According to r2SCAN, a Ga atom (neighbours O at 1.88, 1.94, 2.02 and 2.05 Å; H at 1.59 Å; nearest metal Ga at 3.02 Å; 1.59 Å from the defect) at an O vacancy holding one H (charge -1; as H on metal; the missing O was bonded to 2 In and 2 Ga; nearest metals Ga at 1.8 Å, Ga at 2.3 Å, In at 2.5 Å, Zn at 3.4 Å and In at 3.5 Å) in amorphous InGaZnO4 (cooled at 270 K/ps) (remark: not checked against measurements; a learned potential made the glass; the structure isn't a minimum in HSE06; it may ionize in a larger cell; metals trap two of the electrons, and in HSE06 such forms are almost never as stable as charge +1; includes a lasting rearrangement of the glass; without the cell's charged background, about 0.2 eV higher per unit of positive charge; with the core hole its sign may differ) has a Ga 1s BE shift (initial state only) vs. mean Ga BE of the defect-free film of -0.03 eV and a change in the atom's initial-state Ga 1s binding energy on introducing the defect of -0.10 eV.